DFT results

AM05 predicts that a neutral Zn-on-Mg antisite defect in trigonal MgS5TeZn5 [P3m1, trigonal] (48-atom cell, from the pure elements) (remark: doubtful: it includes the strain energy of another functional's geometry) has a formation energy of 1.13 eV.

SG4 predicts that a neutral Ag-on-Sc antisite defect in tetragonal Ag3Mg2Sc2Zn [P-4m2, tetragonal] (32-atom cell, from the pure elements) (remark: doubtful: it includes the strain energy of another functional's geometry) has a formation energy of 1.19 eV.

r2SCAN-L predicts that a neutral Mg monovacancy (site 2 of 2) in tetragonal Au12InMg3 [P4/mmm, tetragonal] (32-atom cell, from the pure elements) (remark: doubtful: it includes the strain energy of another functional's geometry) has a formation energy of 1.44 eV.

DFT (r2SCAN) gives a neutral Ba monovacancy (14-fold site) in tetragonal Ba5BiGe2 [I4/mcm, tetragonal] (32-atom cell, from the pure elements) a formation energy of 0.50 eV.

PET-OMat-S (machine-learned potential) predicts that a neutral Ir-on-Cu antisite defect in tetragonal CuIrSc2 [P4/mmm, tetragonal] (32-atom cell, from the pure elements) has a formation energy of -1.50 eV.

PET-OMAD-S (machine-learned potential) gives a neutral Bi-on-Rh antisite defect in monoclinic Bi4Pt2Rh [C2/m, monoclinic] (28-atom cell, from the pure elements) a formation energy of 2.16 eV.

DFT (PBEsol) gives a neutral Ga vacancy in Ta4Ga2N [Pbam] (28-atom cell, from the pure elements) a formation energy of 3.43 eV.

PET-OMat-S (machine-learned potential) predicts that a neutral Si monovacancy (site 4 of 9) in triclinic Ge5Si9Sn2 [P1, triclinic] (32-atom cell, from the pure elements) has a formation energy of 1.33 eV.

r2SCAN+D3(BJ) predicts that a neutral Li interstitial in Sr2Zn2Sb2O [P63/mmc] (42-atom cell, from the pure elements) has a formation energy of 0.10 eV.

vdW-DF predicts that a neutral Sn self-interstitial in rhombohedral CdCl6Sn [R-3, rhombohedral] (32-atom cell, from the pure elements) (remark: doubtful: it includes the strain energy of another functional's geometry) has a formation energy of 0.11 eV.

DFT (PBEsol) predicts that a neutral As vacancy (site 2 of 4) in In5Ga2As7 [I-4m2] (28-atom cell, from the pure elements) has a formation energy of 2.32 eV.

DFT (PBEsol) gives a neutral Cl monovacancy (next to 1 Fr and 5 Tl) in tetragonal Cl3FrTl2 [I4/mmm, tetragonal] (30-atom cell, from the pure elements) a formation energy of 3.22 eV.

r2SCAN+SOC predicts that a neutral Pd-on-Zr antisite defect (next to 5 Ge, 6 Pd and 4 Zr) in monoclinic GePdZr [P21/m, monoclinic] (36-atom cell, from the pure elements) (remark: doubtful: it includes the strain energy of another functional's geometry) has a formation energy of 2.24 eV.

DFT (PBEsol) gives a neutral Mn monovacancy in trigonal F6Mn2Sn [P-31m, trigonal] (27-atom cell, from the pure elements) a formation energy of 1.37 eV.

DFT-LDA gives a neutral Sb vacancy in YPb2SbO6 [C2/m] (40-atom cell, from the pure elements) (remark: doubtful: it includes the strain energy of another functional's geometry) a formation energy of 10.70 eV.

DFT (r2SCAN) predicts that a neutral Sn-on-Ge antisite (site 2 of 4) in SnSi5C2Ge4 [P1] (24-atom cell, from the pure elements) has a formation energy of 1.04 eV.

vdW-DF3-opt1 gives a neutral Te monovacancy (site 1 of 4) in triclinic HgSeTe2Zn2 [P1, triclinic] (24-atom cell, from the pure elements) (remark: doubtful: it includes the strain energy of another functional's geometry) a formation energy of 1.55 eV.

optB86b-vdW gives a neutral H interstitial defect in monoclinic lithium monoarsenide (LiAs) [P21/c, monoclinic] (32-atom cell, Li-rich) (remark: doubtful: it includes the strain energy of another functional's geometry) a formation energy of 1.13 eV.

DFT (PBEsol) gives a neutral Zn vacancy in Au6ZnGa [C2/m] (32-atom cell, from the pure elements) a formation energy of 0.45 eV.

vdW-DF2 predicts that a neutral O self-interstitial in rhombohedral BiCd2O6Y [R3, rhombohedral] (30-atom cell, from the pure elements) (remark: doubtful: it includes the strain energy of another functional's geometry) has a formation energy of 1.73 eV.

DFT (r2SCAN) predicts that a neutral Cd monovacancy (site 2 of 3) in rhombohedral Cd5Se8Sn3 [R-3m, rhombohedral] (32-atom cell, from the pure elements) has a formation energy of 1.04 eV.

DFT-LDA predicts that a neutral Mo vacancy (next to 8 Mo) in Mo7Ni [Im-3m] (32-atom cell, Mo-rich) (remark: doubtful: it includes the strain energy of another functional's geometry) has a formation energy of 3.30 eV.

OFR2 predicts that a neutral B interstitial defect in rhombohedral AlCo3Sc2 [R-3m, rhombohedral] (24-atom cell, from the pure elements) (remark: doubtful: it includes the strain energy of another functional's geometry) has a formation energy of 0.04 eV.

rev-vdW-DF2 gives a neutral Se monovacancy (site 4 of 7) in triclinic S3Se7Sn3Zr2 [P1, triclinic] (30-atom cell, from the pure elements) (remark: doubtful: it includes the strain energy of another functional's geometry) a formation energy of 0.77 eV.